r2SCAN predicts that Th2OsAl3 (P63/mmc) has a net spin moment of 0.0 μB/atom.
r²SCAN+rVV10 predicts that the (010) facet of orthorhombic Tl3In2O5(OH)5 (Pnma) has a valence band maximum below the vacuum level of 7.1 eV.
r2SCAN gives monoclinic YGaO3 (yttrium gallium oxide) (C2/c) a density of 5.15 g/cm3 and an energy of cohesion of 6.07 eV/atom.
r2SCAN gives monoclinic RuSi2O6 (P21) a density of 3.81 g/cm3, an energy above the lowest-energy combination of other phases of 77 meV/atom, an energy of cohesion of 5.97 eV/atom and a density of states at the Fermi level of 0.12 per eV per atom.
r²SCAN+rVV10 gives triclinic Cs10MnGa9O20(OH)4 (P1) a net spin moment of 0.0 μB/atom.
r²SCAN+rVV10 gives hexagonal BaBe2(BO3)F3 (P63) a net spin moment of 0.0 μB/atom.
r²SCAN+rVV10 predicts that monoclinic PbSnSe3 (lead tin selenide) (P21/m) has a density of 6.37 g/cm3, an energy above the lowest-energy combination of other phases of 60 meV/atom and an energy of cohesion of 3.41 eV/atom.
r2SCAN gives monoclinic intermetallic Zr5GaBi (C2/m) an average volume per atom of 22 Å³/atom.
HSE06 gives Be3(BO3)(CO3)(OH) (P1) an average volume per atom of 9 Å³/atom.
G0W0@r²SCAN gives SnWO4 (Pnna) a lowest direct Eg^QP (G0W0 from r2SCAN) of 2.95 eV and an energy difference between the lowest direct and fundamental quasiparticle gaps (G₀W₀, r²SCAN starting point) of 0.02 eV. When SnWO4 (β (cubic), P213) is measured, the band gap is 2.7 eV (direct, approximate).
r2SCAN predicts that cubic intermetallic Cr3Pt (Pm-3n) has a net spin moment of 0.0 μB/atom.
r²SCAN+U predicts that triclinic FeScTaO5 (iron scandium tantalum oxide) (P-1) has a density of 6.33 g/cm3 and an energy above the lowest-energy combination of other phases of 21 meV/atom.
r2SCAN gives orthorhombic intermetallic Ta2WMn5Al (Imma) a density of 11.26 g/cm3, an energy above the lowest-energy combination of other phases of 43 meV/atom, an energy of cohesion of 4.95 eV/atom and a density of states at the Fermi level of 0.79 per eV per atom.
r²SCAN+rVV10 predicts that orthorhombic Ag5S3 (silver sulfide) (Amm2) has a density of 6.66 g/cm3, an energy above the lowest-energy combination of other phases of 24 meV/atom, an energy of cohesion of 3.22 eV/atom and a density of states at the Fermi level of 0.10 per eV per atom.
r²SCAN+rVV10 gives orthorhombic Cu3SnO4 (copper tin oxide) (Pnnm) a net spin moment of 0.0 μB/atom.
r2SCAN predicts that cubic intermetallic Fe2VAl (Fm-3m) has a density of 6.96 g/cm3, an energy above the lowest-energy combination of other phases of -43 meV/atom and an energy of cohesion of 4.66 eV/atom.
r2SCAN gives monoclinic Li4Mg2ZnNb2S9 (C2/m) an average volume per atom of 17 Å³/atom.
r2SCAN predicts that Ta2Mn3Fe (P63/mmc) has an incompressibility of 167 GPa.
r2SCAN predicts that monoclinic Er2LuC2 (erbium lutetium carbide) (P21/m) has a density of 9.26 g/cm3, an energy above the lowest-energy combination of other phases of 11 meV/atom and a density of states at the Fermi level of 0.06 per eV per atom.
r²SCAN+DMFT at 600 K with a fixed double counting, paramagnetic gives Mo2CrB6 (R-3m) (double counting: fixed, bands: r2scan, kelvin: 600) an Eg (DMFT, paramagnetic) of 0.0 eV, a largest PM-state long-lived site magnetic moment along one axis calculated with DMFT of 1.04 μ_B and a largest instantaneous local magnetic moment along one axis from DMFT of 2.17 μ_B.
r2SCAN predicts that the (001) facet of monoclinic MgB8H6 (C2/m) has a valence band maximum below the vacuum level of 4.1 eV.
r²SCAN+rVV10 predicts that triclinic BiCrBPTe6 (P1) has a density of 6.11 g/cm3, an energy above the lowest-energy combination of other phases of 100 meV/atom and an energy of cohesion of 3.30 eV/atom.
r2SCAN gives the (110) surface of LiAlO2 (I-42d) a surface energy of 1.8 J m⁻².
r2SCAN gives tetragonal Ba3Sc2GeV2AsO5 (I4mm) an incompressibility of 87 GPa.